amorphous Si3N4 surface terminated with 4.3 NH2 and 4.3 NH per nm², etch step (*N)3SiF + HF(g) + HF(g) → (*N)2SiF2 + *NH + HF(g) (HF breaking the Si-N back bond, with a second HF as the proton's relay), Si site, starting coordination 1 F (1.61 Å) + 3 N (1.74, 1.74, 1.75 Å), rupture of the 1.74 Å bond, lateral cell area 1.16 nm² by RPBE//r²SCAN+rVV10 (remark: not checked against measurements; a proton is already shared or passed in the adsorbed state; one patch of a glass that a learned potential made; one site of one small amorphous model; the surface is metastable, as it has a lower form) => coadsorption energy E_coads of both reactant molecules (negative = bound) -1.01 eV
α-quartz SiO2 (10-10) slab, vicinal silanol coverage 7.6 nm⁻², etch step (*O)2SiF2 + HF(g) + H2O(g) → (*O)SiF3 + *OH + H2O(g) (HF breaking the Si-O back bond, with H2O as the proton's relay; once the site has reacted with 1 HF), periodic slab with a lateral area of 1.31 nm² by HSE06-D3(BJ)//r²SCAN+rVV10 with a ωB97M-V cluster correction (remark: not checked against measurements) => coadsorption energy E_coads of both reactant molecules (negative = bound) -1.19 eV, net energy change from isolated reactants to isolated products -0.27 eV, reaction energy ΔEr (free reactants to adsorbed products, desorption excluded) -0.26 eV